First-principles data

BaSrMg2Si2 (space group P4mm), neutral Si vacancy (site 1 of 2), 24-atom cell by DFT (r2SCAN) => density of states within about 0.4 eV of the Fermi energy 0.342 states/eV per atom